Computed values

crystal	theory	ΔE (vs. C2221 phase) [meV per atom]
fluorite SiO2	DFT (PBE)	1275